[r2SCAN meta-GGA] Tl2ScGaSe4 (space group P2/m): density = 6.44 g cm⁻³, energy relative to the most stable decomposition products = 59 meV atom⁻¹, cohesive energy per atom = 3.66 eV/atom
[r2SCAN+rVV10] Sn7Ge24MoSbTe31 (space group No. 160) (remark: the magnetic order is undecided): magnetic moment per atom = 0.05 μB per atom
[r2SCAN meta-GGA] (0001) Ni5Pt3O12 surface (space group No. 148): E_ads of H2O (r2SCAN) = -0.88 eV, E_ads of NH3 (r2SCAN) = -1.10 eV, H2O adsorption energy minus NH3 adsorption energy with the r2SCAN meta-GGA functional = 0.22 eV
[r2SCAN meta-GGA] Hf7TeO16 (space group P21), face: (1 1 -4): Wulff-averaged surface energy = 0.68 J/m², Wulff area fraction of the main facet family = 59 %, crystal elongation from the Wulff construction = 1.03
[r2SCAN meta-GGA] (102) ZrCuH surface (space group No. 129): surface formation energy = 1.85 J/m²
[r2SCAN meta-GGA] Y15Ge32 (space group No. 150): density = 5.89 g cm⁻³, energy relative to the most stable decomposition products = 46 meV atom⁻¹, cohesive energy per atom = 4.57 eV/atom, D(EF) = 0.22 per eV per atom
[HSE06+D3] Ti6TeS14 (space group No. 148): density = 3.31 g cm⁻³, energy relative to the most stable decomposition products = 90 meV atom⁻¹
[r2SCAN meta-GGA] MnFe3PTe2Cl2 (space group No. 7): V/N = 21.6 Å^3/atom
[HSE06 hybrid DFT] Ba7Hf4O13(O2)2 (space group No. 15): calculated smallest valence-to-conduction band separation at the same k-point = 5.15 eV
[r2SCAN meta-GGA] (211) Ba4Sr5B6N12 surface (space group No. 215) (remark: may be polar): surface formation energy = 0.97 J/m²
[r2SCAN meta-GGA] LuSn2NbO6 (space group No. 160): density = 6.78 g cm⁻³, cohesive energy per atom = 5.89 eV/atom
[r2SCAN meta-GGA] ZrCuGe2 (space group P4/nmm), (112) surface: work function = 4.46 eV
[an estimate of Ce³⁺'s light (r2SCAN+U ΔSCF and a learned potential's force constants)] RbLuO2 (space group No. 166): estimated Stokes shift for trivalent cerium = 0.32 eV, estimated FWHM of each of the two Ce³⁺ emission bands at room temperature = 246 meV
[r2SCAN meta-GGA] Pb2WO5 (space group No. 12): electronic dielectric constant = 4.20, wavenumber of the lowest optical phonon at the Γ point = 33 cm-1, highest zone-centre vibrational frequency including the LO shift = 946 cm-1
[r2SCAN meta-GGA] Zn7In2Te9 (space group No. 160): V/N = 29.2 Å^3/atom
[HSE06 hybrid DFT] Ba2Nb2O7 (space group No. 36): calculated E_gap = 4.09 eV
[r2SCAN+U] BiMnO(PO4) (space group No. 14): surface oxygen vacancy formation energy = 3.84 eV
[r2SCAN+U] Ac2Mg2O5 (space group No. 46): density = 7.40 g cm⁻³, energy relative to the most stable decomposition products = 58 meV atom⁻¹
[HSE06 hybrid DFT] Th3Ni3Sb4 (space group No. 160): calculated E_gap = 0.10 eV
[r2SCAN meta-GGA] Li3MgTaO5 (space group No. 2): calculated E_gap = 4.73 eV
[the study of adsorption in HSE06 (starting from r2SCAN's structures)] (001) Mg4Ta6Mo6InGeC9 surface (space group No. 8) (remark: on one of two sides that nearly tie): ΔE_O* (HSE06) = -0.50 eV, HSE06 adsorption energy difference ΔE_C* − ΔE_O* = 3.88 eV
[r2SCAN+rVV10] Li3Y5Te8 (space group R-3m), (01-15) surface: surface formation energy = 0.69 J/m²
[r2SCAN meta-GGA] Cu4CdFeIn2Te8 (space group No. 81): V/N = 29.1 Å^3/atom
[a learned potential, on a structure that the potential relaxed and DFT didn't] TiNbNi6 (space group No. 225): volume of the MLFF-optimized structure without DFT optimization = 11.86 Å^3/atom, formation energy from a machine-learning potential on its own relaxed structure without DFT relaxation = -0.284 eV/atom, MLIP energy above competing phases (MLIP-relaxed structure, no DFT relaxation) = 81 meV atom⁻¹
[r2SCAN meta-GGA] TlBi4Sb3I22 (space group No. 2): calculated smallest valence-to-conduction band separation at the same k-point = 1.70 eV
[r2SCAN meta-GGA] Pt5Ga2 (space group Ibam), (112) surface: adsorption energy of the undissociated H2O molecule with the r²SCAN meta-GGA = -0.58 eV
[HSE06 hybrid DFT] calcite-type gallium borate: electron complexity factor (HSE06) = 1.2, me* (HSE06, lightest direction) = 0.45 m₀, largest principal electron effective mass (HSE06) = 1.57 m₀, smallest HSE06 direct gap between the first and second conduction bands near the band edge = 2.19 eV, assured n-type complexity factor calculated with the HSE06 hybrid functional = 1.2, assured m*_DOS,e (HSE06) = 0.67 m₀
[r2SCAN meta-GGA] HgTa2O6 (space group Pbcn), neutral O vacancy, O-rich: formation enthalpy = 3.20 eV
[r2SCAN meta-GGA] Ge4Si5O18 (space group C2), (001) surface: ionisation energy = 8.88 eV
[r2SCAN meta-GGA] LiBaTeF (space group No. 129): rigidity modulus = 23 GPa, modulus of elasticity = 56 GPa
[r2SCAN+rVV10] AlSi6C7H (space group No. 164): E_form = -0.24 eV/atom
[HSE06 hybrid DFT] ScSb5O14 (space group No. 2): calculated E_gap = 2.90 eV